Calculated properties

Task: estimate the HSE06 result for Zr2Al (P-62m).
Answer: lowest optical-branch frequency at the BZ center (negative for an imaginary mode) 156.5 cm⁻¹

Task: estimate the r2SCAN result for Sc4AsSe3 (Cmmm) (+1% biaxial strain in the (001) plane).
Answer: lowest optical-branch frequency at the BZ center (negative for an imaginary mode) 89.16 cm⁻¹

Task: estimate the MACE-MPA-0 (machine-learned potential) result for A15 V3Au (Pm-3n) (+1.2% biaxial strain in the (001) plane).
Answer: elastic strain energy 2.149 meV per atom and direction-averaged in-plane stress σip (positive for tension) 2.147 GPa

Task: estimate the r²SCAN+D3(BJ) result for ZrSnS2Te2 (P3m1) (-1.5% uniaxial strain along [11-20]).
Answer: atomic volume 27.2 Å³ per atom

Q: What does HSE06 give for HfZrIn (P4/nmm)?
A: The E_f is -0.16 eV/atom.

Task: estimate the PET-OMAD-S (machine-learned potential) result for Sn3SSe2 (C2/c).
Answer: Hill-averaged shear modulus GH 22.48 GPa, VRH Young's modulus 59.06 GPa, VRH Poisson's ratio 0.314, longitudinal wave velocity of the polycrystalline aggregate 3.731 km/s, polycrystalline transverse sound velocity 1.944 km/s and Debye temperature ΘD from the average sound velocity 220.3 K

Task: estimate the r2SCAN result for Nb5Ag (Cmmm) (+1.5% uniaxial strain along [100]).
Answer: atomic volume 17.9 Å³ per atom

Task: estimate the r2SCAN result for Zn2SiO4 phase III (+0.5% biaxial strain in the (010) plane).
Answer: total (electronic + ionic) dielectric constant 6.4
When unstrained Zn2SiO4 (willemite, R-3) is measured, the static permittivity is 6.5 (ceramic, microwave frequency, up to 97% dense).

Task: estimate the SevenNet-l3i5 (machine-learned potential) result for Mg2HfO4 (C2/m) (-2.25% biaxial strain in the (100) plane).
Answer: atomic volume 12.8 Å³ per atom

Q: What does PBEsol give for HfThBr8 (I-4m2)?
A: The C13 is 18.47 GPa, the C33 is 42.17 GPa, the C44 is 14.45 GPa, the VRH Poisson's ratio is 0.272, the longitudinal wave velocity of the polycrystalline aggregate is 3.268 km/s and the polycrystalline transverse sound velocity is 1.828 km/s.

Q: What does PET-OMAD-S (machine-learned potential) give for LiRhPdZn (F-43m) (remark: without LO-TO splitting)?
A: The highest Γ-point phonon frequency is 410 cm⁻¹.

Q: What does HSE06 give for Zn2PtAg (Pmmm)?
A: The electronic DOS in a window of about ±0.2 eV centered on the Fermi energy is 0.251 states/eV per atom and the average Fermi velocity is 11.21 10⁵ m/s.

Q: What does PET-OMat-S (machine-learned potential) give for ZrTi2CdIn2 (I4/mmm)?
A: The E_f is -0.15 eV/atom.

Q: What does SevenNet-0 (machine-learned potential) give for Ba2ZnF6 (P-3m1) (+1.5% uniaxial strain along [0001])?
A: The atomic volume is 15.4 Å³ per atom.

Task: estimate the PBEsol result for RhCu4Al5 (P4/m).
Answer: atomic volume 12.9 Å³ per atom

Q: What does PBEsol give for NaMgBN2 (I-4m2)?
A: The total (electronic + ionic) dielectric constant is 6.0.

Task: estimate the PBEsol result for BeHgS2 (I-42d).
Answer: directional harmonic mean hole mass ⟨1/mh*⟩⁻¹ 0.473 m_e, Hill-averaged shear modulus GH 34.20 GPa, VRH Young's modulus 89.39 GPa, C11 113.2 GPa and C12 65.50 GPa

Task: estimate the PBEsol result for Hf2ZrGa3Al6 (Fmmm) (at 2 GPa).
Answer: lowest optical-branch frequency at the BZ center (negative for an imaginary mode) 77.27 cm⁻¹

Task: estimate the MN15-L result for Ag2GeSiSe4 (Fmm2).
Answer: CBM effective mass 0.34 m_e

Q: What does r2SCAN give for HfTiPt2W2 (Imm2) (on the lattice of HfTiNi2W2)?
A: The ⟨dNN⟩ is 2.635 Å and the ⟨dNN⟩ (Pt site, 6-fold coordination) is 2.535 Å.

Task: estimate the LDA result for GaCoF6 (R-3).
Answer: electronic DOS in a window of about ±0.2 eV centered on the Fermi energy 0.920 states/eV per atom, spin polarisation near the Fermi level -99.93 % and largest local magnetic moment (spin contribution) 3.084 μ_B

Q: What does PBEsol give for CaMg2Ga2 (I4/mmm)?
A: The B0 is 46 GPa.

Task: estimate the SevenNet-l3i5 (machine-learned potential) result for LuLaO2 (R-3m).
Answer: E_f -2.93 eV/atom

Task: estimate the r²SCAN+SOC result for TaNb2Mo2Rh (I4mm) (at 16 GPa).
Answer: electronic DOS in a window of about ±0.4 eV centered on the Fermi energy 0.608 states/eV per atom